Crystal	Symmetry	Case	observed	Functional	Result
CoNi₂Si₆	I4/mmm	(110) in-plane biaxial strain of -1%	-	SevenNet-l3i5 (machine-learned potential)	strain-induced change in total energy 0.768 meV/atom; average in-plane stress (σxx + σyy)/2 (tensile > 0) -0.925 GPa
NaICl₂	R3̄m	-	-	PBEsol+D3(BJ)	me* 0.87 m_0
Y3AlN4	R-3m	-	-	B3LYP+D3(BJ)-ATM	theoretical minimum direct energy gap 2.689 eV
AgP₂SbSe₆	C2	-	-	PBE+D3(BJ)	avg. NN distance at the Sb site (6 neighbors) 2.888 Å
FeNi	Pm3̄m	-	Fe0.5Ni0.5 (alloy, Fm-3m): ordered moment = 2.54 μB (single crystal, for Fe, 300 K, disordered, neutron scattering)	r2SCAN	average DOS within approximately ±0.2 eV of the Fermi level 1.240 states/eV per atom; Fermi-surface average of vF 3.261 10⁵ m/s; degree of spin polarisation around EF -78.22 %; maximum atom-resolved spin moment 3.046 μ_B
PbMg₂SeTe₂	Imm2	+2% [010] uniaxial strain, lateral dimensions fixed	-	SevenNet-l3i5 (machine-learned potential)	strain-induced change in total energy 1.911 meV/atom; σ (uniaxial, tension positive) 0.827 GPa
Nb₅CN₄	R3̄m	under 9 GPa	-	WC	theoretical energy band gap 0.00 eV
ordered GaP₀.₅As₀.₅	P4̄m2	-	-	PBEsol	density 4.773 g/cm3; average nearest-neighbour interatomic distance 2.395 Å; unit-cell edge length a 3.924 Å; c-axis length 11.09 Å; avg. NN distance at the Ga site (4 neighbors) 2.402 Å